Simulation summary

[PBEsol] D03 Fe3Ge, (1 1 0) slab, 8.0 Å film: surface energy = 2.17 J m⁻²